First-principles data

The Hᵢ-B(C) associate in 3C-silicon carbide (3C polytype, charge +1, spin 1/2, about C2v symmetry, nucleus: C with 4 Si at 1.88 to 1.90 Å, 3.1 Å from the atom with the most spin, mean of 2 alike) was studied in PBEsol on HSE06 geometries (remark: probably depends on the cell's size), where its isotropic HFCC for ¹³C equals 4.85 MHz, its ¹³C anisotropic hyperfine parameter b (A∥ = a + 2b) equals 5.75 MHz and its atomic spin population (Voronoi partitioning) equals 0.053 electrons.

Within r2SCAN on HSE06 geometries, the Oᵢ-Zr(Hf) associate in monoclinic hafnium oxide (charge -1, spin 1/2, about C1 symmetry, nucleus: Hf with 8 O at 2.05 to 2.32 Å, 2.18 Å from the atom with the most spin) (remark: this charge is never the stable one; the isotropic part lacks core polarization) is found to have an isotropic component of the ¹⁷⁷Hf hyperfine tensor of -19.4 MHz and a ¹⁷⁷Hf anisotropic hyperfine parameter b (A∥ = a + 2b) of -0.64 MHz.

Within harmonic transition-state theory on r2SCAN+rVV10//rev-vdW-DF2, the reaction Ir(hfac)(CO)₂* → Ir(CF₃C(O)CC(CF₃)O)(CO)₂* + H* on Ir(211) precovered with 7.7 NH per nm² (1.82 nm² cell, hfac: hexafluoroacetylacetonate) (remark: the same calculation in rev-vdW-DF2 missed its lab check on clean surfaces' barriers; an adsorbed state may be short-lived; it may split as it lands; the barrier may be far too high, as the path may not begin at the reactant's lowest pose; may be too fast, as any rise to the separated fragments isn't counted) is found to have a log₁₀ of the forward rate constant kf (s⁻¹) at 200 °C of 0.1, a log₁₀ of the forward rate constant kf (s⁻¹) at 300 °C of 2.2 and a log₁₀ of the forward rate constant kf (s⁻¹) at 400 °C of 3.7.

The etch step *W + *OH + HF(g) → *W-F + H2O(g) (HF turning OH into H2O; once the site has reacted with 1 HF) on bare (001) surface of monoclinic WO₃ (simulation cell with a 1.08 nm² cross-section parallel to the surface) was studied in ωB97M-V//r2SCAN+rVV10 (remark: not checked against measurements; the barrier may be largely the molecule's release from another site), where its E(TS) − E(adsorbed state) equals 0.05 eV, its energy of the transition state relative to the isolated reactants equals -0.74 eV and its activation energy of the reverse reaction, measured from the adsorbed products equals 0.13 eV.

Within r2SCAN+rVV10, a C atom (in C3H9O4Si; bonded to 3 H and Si) of the adsorbed product of the step O-SiMe2(OMe)* + O3 → O-SiMe(OMe)(OOOMe)* (earlier: SiMe2(OMe)2 binds at O-H and loses OMe as MeOH) on α-cristobalite SiO2(101) with 4.9 single silanols per nm² (coverage 0.61 per nm²) (remark: the product may have lower forms) is found to have a C–H bond length of 1.09 angstrom, a C–Si bond length of 1.84 angstrom and a Δz above the uppermost heavy atom of the adsorbate-free surface of 2.3 angstrom.

aqueous [Ca(C2H7O7P2)(H2O)5]⁺ (pentagonal bipyramidal, singlet, ligand bound by 2 phosphoryl O, protonated at alcohol O and phosphoryl O ×3; ligand, in any protonation state: 1-hydroxyethane-1,1-diphosphonate) was studied in B3LYP-D4/C-PCM with 12 explicit outer waters, where its Ca–O(ligand phosphoryl) bond distance (mean) equals 2.362 angstrom, its average Ca–OH₂ bond length equals 2.458 angstrom, its no. of H-bonds donated to outer H₂O equals 12 and its H-bond count with outer waters (solute as acceptor) equals 5.

Within r2SCAN on r2SCAN+rVV10 geometries, a C atom (in C2H6Al; bonded to 3 H and Al; one of 2 alike) of the adsorbed product of the step AlHMe2 → AlMe2* + H* on clean Al(111) surface (0.91 nm⁻² coverage) (remark: the product may have lower forms) is found to have a net Bader charge of the carbon atom in the ground state of -0.72 e, a Q_Bader of C (final state, incl. core-hole charge) of -1.36 e, a gain in QTAIM electron population of the adsorbate due to the core hole (exaggerates the charge transfer) of 0.80 and a spread of the C 1s initial-state shifts across like atoms (highest minus lowest) of 0.05 eV.

Iodine trapped by the nickel vacancy in nickel monoaluminide (NiAl) in No. 221 was studied in DFT-r2SCAN (remark: not checked against measurements; the lowest interstitial has a host atom off its site, which may take a high barrier to reach; the small cell strains the interstitial, raising its energy), where its log₁₀(N_vac/N_host) for a trapped I fraction of 0.5 at T = 100 °C equals -55.9, its log₁₀(N_vac/N_host) for a trapped I fraction of 0.5 at T = 400 °C equals -30.3 and its log₁₀(N_vac/N_host) for a trapped I fraction of 0.5 at T = 800 °C equals -18.3.

Iodine trapped by the carbon vacancy in tantalum carbide (TaC) in No. 225 (I coordinated by 6 Ta and 12 C, vacancy formation energy included, I from HI releasing H₂, removed C referenced to elemental C) was studied in DFT-r2SCAN (remark: not checked against measurements; the small cell strains the trapped impurity, raising its energy), where its dissolution energy neglecting zero-point vibrations equals 9.52 eV and its heat of solution with zero-point correction equals 9.55 eV.

Vacancy-mediated Hf diffusion in tantalum nitride (TaN) in No. 189 (substituting for Ta, as a complex with a vacant Ta site) was studied in PBEsol on r2SCAN geometries (remark: the same calculation in r2SCAN missed its lab check; may not be converged with the cell's size), where its Q at fixed vacancy concentration equals 3.87 eV.

A Zn atom (with a share of the trapped electrons; neighbours O at 1.98, 2.04 and 2.09 Å; nearest metal Zn at 2.44 Å; 2.46 Å from the defect) at interstitial H (charge -1; as a hydroxyl; nearest metals Zn at 2.4 Å, Zn at 2.5 Å, Zn at 2.5 Å, Zn at 2.8 Å and Zn at 3.1 Å) in amorphous Ga-Zn oxide (Ga:Zn = 1:5) was studied in LAK ΔSCF on r2SCAN geometries (remark: not checked against measurements; a learned potential made the glass; it may ionize in a larger cell; metals trap two of the electrons, and in HSE06 such forms are almost never as stable as charge +1; without the cell's charged background, about 0.2 eV higher per unit of positive charge), where its Zn 2p core-level shift (CLS) from the mean Zn binding energy in the pristine film equals -0.57 eV.

Within DFT-r2SCAN, an In atom (bonded to 5 O and 1 H; to 6 O without the defect; 1.95 Å from the defect) at an O vacancy holding two H (charge 0; as two H on metals; the missing O was bonded to 3 In and 1 Zn; nearest metals Zn at 2.3 Å, In at 2.3 Å, In at 2.4 Å, In at 2.5 Å and In at 3.0 Å) in amorphous phase of In-Ga-Zn-O with 1:3:6 cation stoichiometry (remark: such values missed their lab check, which had only other elements; a learned potential made the glass) is found to have a ¹¹⁵In nuclear quadrupole coupling constant (C_Q) of 240 MHz and a quadrupolar asymmetry parameter ηQ of 0.42.

Within RPBE//rev-vdW-DF2, the reaction CpH* → (Cp)* + H* on Cu(111) (remark: the reactant is unbound in this method, so this means little) is found to have a transition-state energy relative to the adsorbed reactant of 0.76 eV.

the gas-phase dissociative ionization e⁻ + Fe(dmbd) → Fe⁺ + dmbd + 2 e⁻ (dmbd: 2,3-dimethylbutadiene) was studied in CCSD(T)//ωB97X-D3(BJ) (remark: not checked against measurements; a ground state's spin is unsure), where its thermodynamic threshold energy at 0 K equals 8.78 eV.

the aqueous cleavage of the In-O bond of In(OH)2(H2O)-OZn(OH)(H2O)2 (a cluster model of an oxide of In, Ga, Zn or Sn, such as IGZO or ITO) by acid hydrolysis with H3O⁺ (microsolvated by 3 additional H2O, c(etchant) = 1 mol/L, bond hydrolysis) was studied in LC-ωPBE-D3(BJ)/SMD//B3LYP-D4 (remark: this method missed its lab check; includes the metal's uptake of water; the metal may hold too few waters; forms with a further bridge, which can be much lower, were left out), where its G_rel of the reactant complex (RC) at 25 °C, with the infinitely separated reactants set to zero equals -42.9 kJ mol⁻¹, its Gibbs energy of the transition state relative to the separated reactants (In-O breaking and H transfer, 25 °C) equals -9.2 kJ mol⁻¹ and its relative Gibbs energy of the post-reaction complex (25 °C, separated reactants as zero) equals -35.2 kJ mol⁻¹.

Within DFT-r2SCAN, an In atom (neighbours O at 2.05, 2.06, 2.15, 2.15 and 2.24 Å; nearest metal In at 3.20 Å; 2.44 Å from the defect) at an O vacancy (charge +2; the missing O was bonded to 2 In and 2 Zn; nearest metals Zn at 2.3 Å, In at 2.4 Å, In at 2.4 Å, Zn at 2.7 Å and In at 3.8 Å) in amorphous indium zinc oxide with an atomic In:Zn ratio of 5:1 (remark: such values missed their lab check, which had only other elements; a learned potential made the glass) is found to have a ¹¹⁵In nuclear quadrupole coupling constant (C_Q) of 360 MHz and a quadrupolar asymmetry parameter ηQ of 0.73.

Within ωB97M-V/SMD//B3LYP-D4, the first transition state in the aqueous cleavage of the Si-O bond of SiF-O at a corner of the cube Si8O12, whose other corners bear H (a cluster model of SiO2) by water (helped by H3PO4) (3 further explicit waters, etchant at 1 mol/L, associative path; at this point: Si-O forms and H transfer) is found to have a Si-O WBO (bond to leaving group) of 0.66, an IAO-derived charge of the silicon center of 1.93 e, a charge of the departing O atom in the intrinsic atomic orbital basis of -1.01 e and a WBI of the forming Si–O bond of 0.46.

The Gaᵢ-Ca(Ga) associate in β-gallium oxide (lowest-energy structure taken separately for each charge) was studied in DD-r2SCAN (remark: not checked against measurements), where its lowest principal value of the force dipole tensor at defect charge q = 0 (positive when it dilates the crystal) equals 32.2 eV, its median of the three elastic dipole tensor eigenvalues for the defect with charge 0 (positive when the crystal tends to expand) equals 39.0 eV and its maximum eigenvalue of the elastic dipole tensor Pij for q = 0 (positive = expansive) equals 43.3 eV.

Zr replacing Si at the 90° Lomer dislocation in silicon (Si) in No. 227 (Burgers vector 1/2⟨110⟩, line along ⟨110⟩, glide plane (001), core structure: 5/7 ring, one defect per 15.4 Å of line) was studied in HSE06 on r2SCAN geometries (remark: not checked against measurements; the crystal between the cell's cores is strongly sheared), where its lowest-formation-energy charge state in the dislocation core, EF at midgap equals 0.00 e and its lowest-formation-energy charge state in the bulk crystal, EF at midgap equals 0.00 e.

Within ωB97M-V//r2SCAN+rVV10, the reaction Zr* + 4 F* + 2 THF(g) → Zr vacancy + ZrF4(THF)2(g) at a top Zr atom (originally bonded to 6 F; already out on the surface, 6.4 Å from its lattice site) on ZrO₂(1̄11) (monoclinic, fluorinated surface, 18.0 F/nm²) (for a reconstructed variant of the surface, lateral cell area 1.33 nm²) (remark: not checked against measurements; the last uptake includes an O atom's return to its site; the surface has many rebuilt forms, and lower ones may exist; the surface is metastable, as it has a lower form) is found to have a ΔE_overall per atom removed of 0.56 eV.

Within DFT-r2SCAN, a regular Si-Si bond with added H and OH near the interface of Si4O5N2 on Si(001) (distance from interface 2 into the amorphous Si₄O₅N₂: 0.1 Å) (remark: one site in one model; one charge is only metastable; a lower structure may be missing; its depth differs with its charge; the same calculation in HSE06 missed its lab check) is found to have a +2/+1 trap level above the silicon valence band edge of -0.14 eV, a +2/0 trap level above the silicon valence band edge of -0.62 eV and a +1/0 trap level above the silicon valence band edge of -1.10 eV.

Within DFT-r2SCAN, an O atom (bonded to 1 Ga and 3 Zn; 3.01 Å from the defect) at interstitial H (charge -1; as a hydroxyl; nearest metals Zn at 2.2 Å, Ga at 2.5 Å, Zn at 2.5 Å, Zn at 2.7 Å and Ga at 3.0 Å) in amorphous gallium zinc oxide with an atomic Ga:Zn ratio of 1:1 (remark: such values missed their lab check; a learned potential made the glass; metals trap two of the electrons) is found to have a NQCC C_Q for ¹⁷O of 3.00 MHz and a quadrupolar asymmetry parameter ηQ of 0.31.

Within DFT-r2SCAN, an In atom (bonded to 5 O and 1 H; to 5 O without the defect; 1.96 Å from the defect) at interstitial H (charge -1; as H on metal; nearest metals Zn at 1.8 Å, In at 2.0 Å, Zn at 2.8 Å, Zn at 3.0 Å and In at 3.0 Å) in amorphous indium zinc oxide with an atomic In:Zn ratio of 1:2 (remark: such values missed their lab check, which had only other elements; a learned potential made the glass; usually not the lowest form at this charge) is found to have a ¹¹⁵In nuclear quadrupole coupling constant (C_Q) of -123 MHz and a quadrupolar asymmetry parameter ηQ of 0.86.

The Ti(Al)-S(N) associate in 2H-aluminum nitride (charge +1, spin 1/2, about Cs symmetry, nucleus: N with 3 Al at 1.88 to 1.91 Å and 1 Ti at 1.91 Å, 1.91 Å from the atom with the most spin) was studied in PBEsol on HSE06 geometries, where its isotropic part of the nitrogen-14 hyperfine tensor equals -2.41 MHz, its ¹⁴N dipolar HFCC A_dip (A∥ = A_iso + 2A_dip) equals 0.28 MHz, its ¹⁴N quadrupole coupling constant e²qQ/h equals -1.13 MHz and its atomic spin population (Voronoi partitioning) equals -0.007 electrons.

Within DFT-r2SCAN, an O atom (bonded to 4 In; 2.37 Å from the defect) at an O vacancy holding one H (charge +1; as H on metal; the missing O was bonded to 4 In and 1 Zn; nearest metals Zn at 2.1 Å, In at 2.3 Å, In at 2.3 Å, In at 2.5 Å and In at 2.7 Å) in amorphous indium zinc oxide with an atomic In:Zn ratio of 2:1 (remark: such values missed their lab check; a learned potential made the glass) is found to have a NQCC C_Q for ¹⁷O of 3.28 MHz and a quadrupolar asymmetry parameter ηQ of 0.56.

single Ca atom on free-standing monolayer 1H-MoTe₂ with a single Mo vacancy was studied in rev-vdW-DF2 on r2SCAN+rVV10 geometries (remark: not checked against measurements; a trap on the path costs more to leave; leaving the opening costs more), where its through-plane migration barrier across the sheet from the landing site equals 0.74 eV.

Within r2SCAN+rVV10, the etch step *AlF + *O + HF(g) + HF(g) → *AlF-F + *O-H + HF(g) (HF splitting its H-F bond over AlF and O, with a second HF as the proton's relay) on amorphous Al2O3 with 7.2 F per nm² (at a site with one Al that starts bonded to F at 1.78, O at 1.80, O at 1.88, O at 1.88 and O at 1.88 Å, 1.11 nm² cell) (remark: not checked against measurements; a higher saddle may lie on the way; a lower path may exist; one patch of a glass that a learned potential made; one site of one small amorphous model; the surface is metastable, as it has a lower form) is found to have an E_act (adsorbed reactants → TS) of 0.54 eV, an E(TS) − E(separated reactants) of -1.67 eV and an activation energy of the reverse reaction starting from the adsorbed products of 0.34 eV.

Within DFT-PBEsol, the Oᵢ-Sb(Ge) associate in α-germanium (q=+1, site symmetry C1, expt. lattice) is found to have a mean bond length d_O–Ge from the defect O to its 2 nearest Ge atoms (64-atom host supercell, 1×1×1 k-mesh) of 1.789 angstrom.

An N atom (in C7H12NOZr; bonded to 2 C and Zr) of the adsorbed product of the step O-Zr(C5H5)(NMe2)2* + H2O → O-Zr(C5H5)(NMe2)(OH)* + HNMe2 (earlier: ZrCp(NMe2)3 binds at O-H and loses NMe2 as HNMe2) on amorphous Ta2O5 with 4.7 OH per nm² (coverage 0.79 per nm²) was studied in r2SCAN+rVV10 (remark: one small patch, and a learned potential made the glass; the surface is metastable, as it has a lower form; the product may have lower forms), where its smallest bond length d(N–C) equals 1.44 angstrom, its largest bond length d(N–C) equals 1.46 angstrom, its N–Zr bond length equals 2.03 angstrom and its Δz above the uppermost heavy atom of the adsorbate-free surface equals 1.1 angstrom.

substitutional C at the O site with added H near the interface between amorphous Al₂O₃ and bixbyite In₂O₃(001) (site in bixbyite In₂O₃, depth 2.5 Å, origin at interface 1) was studied in DFT-HSE06 (remark: one site in one model; the defect moves or rebonds away from this site; an unsure charge correction; the passivant doesn't stay bonded at the defect; includes a wider rearrangement of the stack; its depth differs with its charge; not checked against measurements), where its hydrogen binding energy relative to the gas-phase atom (Fermi level at the valence-band maximum of In₂O₃ in the bixbyite structure, positive if favourable) equals 6.04 eV and its binding energy relative to an isolated H atom with the Fermi level at midgap of bixbyite In₂O₃ (positive = bound) equals 4.74 eV.

Within harmonic transition-state theory on optB88-vdW//rev-vdW-DF2, the reaction Ru(acac)2(CO)2* → Ru(acac)(CO)2* + acac* on Al-terminated RuAl(100) precovered with 11.2 H per nm² (1.61 nm² cell, acac: acetylacetonate) (remark: the same calculation in rev-vdW-DF2 missed its lab check on clean surfaces' barriers; any barrier to entering the layer is left out; the saddle is mainly another motion than the bond's breaking; may be too fast, as any rise to the separated fragments isn't counted) is found to have a log10 γ (reaction probability per gas-phase collision with the surface, no blocking by the layer, 300 °C) of 0.0.

Within HISS, the V(N)-Al(Ga) associate in wurtzite gallium nitride (total magnetic moment 0 μB for q = +3 and 1 μB for q = +2) (remark: one charge is never the lowest (negative U); the pair isn't bound at some charges; such values missed their lab check) is found to have a vertical optical emission energy, conduction band to defect, charge +3 before capture of 1.92 eV, a vertical optical ionization energy, electron to the conduction band, initial charge state +2 of 3.99 eV, a vertical transition energy for radiative hole capture, initial charge state +2 of 0.06 eV and a vertical hole photoionization energy of the defect in charge state +3 of 2.14 eV.